Simulation summary

Q: What does r2SCAN+rVV10 with HSE06 band edges give for the Te_Mo defect in cadmium telluromolybdate (CdMoTeO6) (space group P-421m, #113)?
A: The (2+/0) thermodynamic transition level above the valence band edge is 1.09 eV, the (2+/0) thermodynamic transition level below the conduction band edge is 3.23 eV, the (0/2−) thermodynamic transition level above the valence band edge is 2.63 eV and the (0/2−) thermodynamic transition level below the conduction band edge is 1.69 eV.

Q: What does r2SCAN with HSE06 band edges give for the Zn_Se defect in zinc(II) selenide (ZnSe)?
A: The ZPL energy for hole capture by the +1 charge state is 1.23 eV, the E_rel (h⁺ capture at q = +1) is 0.55 eV, the average phonon energy ⟨ħω⟩ for hole trapping at a defect of charge +1 is 18 meV, the HR factor S, lower limit (h⁺ capture, charge state +1) is 31.0, the crossing-point barrier for nonradiative multiphonon hole capture by the center in charge state +1 is 0.21 eV and the free-to-bound emission peak (radiative hole capture, initial q = +1) is 0.69 eV.

Q: What does r2SCAN give for a self-trapped hole in Ca2ThSi8O20 (space group I422)?
A: The trapping energy is 1.07 eV, the height of the level above the top of the valence band is 2.55 eV, the lattice distortion energy is 1.48 eV and the activation energy for hopping is 0.51 eV.

Task: estimate the r2SCAN with HSE06 band edges result for Eu on Sr's site in SrGa2O4 (space group P21) (site 2a at 0.2 0 0.04, in the growth that favours it most).
Answer: formation energy for EF in the middle of the band gap -0.23 eV

Task: estimate the r2SCAN+U result for the (001) surface of Na3VF6 (space group P21/c) (ending in Na over F).
Answer: computed forbidden gap width at the crystal surface 1.78 eV

Q: What does r2SCAN+rVV10 give for the (20-1) surface of monoclinic GaTe (space group C2/m) (ending in Te over Te and Te)?
A: The surface energy γ is 0.1 J m⁻².

Q: What does HSE06 give for the S_i defect in ZrSnS3 (space group Pnma, #62) (remark: further charges may be stable)?
A: The (0/2−) thermodynamic transition level above the valence band edge is 1.21 eV and the (0/2−) thermodynamic transition level below the conduction band edge is 0.31 eV.

Q: What does r2SCAN give for the (111) surface of Co2TiGa (space group Fm-3m) (ending in half a plane of Co over Ga and, on the other side, ending in half a plane of Co over Ti)?
A: The avg. surface energy γs is 2.70 J m⁻² and the azimuthally averaged mean surface stress (tensile > 0) is 2.1 N/m.